First-principles data

Ta3Sn [Pm-3n], -3.6% biaxial strain in the (001) plane
functional: LDA
theoretical band gap: 0.00 eV
measured: unstrained Ta3Sn (A15, Pm-3n): band gap = 0 eV (a metal, no gap)

ScZrAl [I4mm, No. 107]
functional: PBEsol
elastic constant C13: 81.62 GPa
elastic constant C33: 107.0 GPa
elastic constant C44: 93.50 GPa
Poisson's ratio (Hill average): 0.278
longitudinal speed of sound in a polycrystal: 5.822 km/s
transverse speed of sound in a polycrystal: 3.229 km/s

Rb4SeTe [R-3m], -1.2% biaxial strain in the (11-20) plane
functional: r2SCAN
lowest optical phonon at the zone centre (negative if imaginary): 33.82 cm⁻¹
mean electronic relative permittivity: 3.170
long-wavelength refractive index (mean over directions): 1.780

GeSi<sub>2</sub> [P-3m1, No. 164], (0001) biaxial strain, ε = -0.5%
functional: GFN1-xTB (tight binding)
volume: 22.6 Å³ per atom

VSiSb [P4/nmm]
functional: PBEsol
resistivity times mean free path, ρλ (in the basal plane): 41.02 10⁻¹⁶ Ω m²
resistivity times mean free path, ρλ (along c): 52.36 10⁻¹⁶ Ω m²
Poisson's ratio (Hill average): 0.180
longitudinal speed of sound in a polycrystal: 6.528 km/s
transverse speed of sound in a polycrystal: 4.079 km/s
elastic Debye temperature: 530.6 K

TiWV2Ge2 [P4mm]
functional: PBEsol+DMFT
largest lasting moment of a d shell in the paramagnet: 0.124 μB
largest instantaneous moment of a d shell: 1.815 μB
mass enhancement of the quasiparticles: 1.165

BePbS<sub>2</sub> [Pmc2<sub>1</sub>, No. 26]
functional: vdW-DF3-opt1
remark: without LO-TO splitting
highest zone-center phonon frequency: 567 cm⁻¹

AgCuGa2O4 [P-6m2], -3.6% biaxial strain in the (0001) plane
functional: LDA+U
energy relative to the unstrained cell: 32.08 meV/atom
mean in-plane stress, positive in tension: -13.48 GPa

IrRh7 [Fm-3m]
functional: r2SCAN+SOC
density of states within about 0.2 eV of the Fermi level: 1.241 states/eV per atom

WAu<sub>4</sub> [R-3m, No. 166]
functional: r2SCAN
density of states within about 0.2 eV of the Fermi level: 0.488 states/eV per atom

Cu<sub>2</sub>ZrBi<sub>2</sub> [P-3m1, No. 164]
functional: PBEsol
formation energy: -0.09 eV per atom

Ca<sub>3</sub>SbBr<sub>3</sub> [Pm-3m, No. 221]
functional: WC
mean electron effective mass: 0.37 electron masses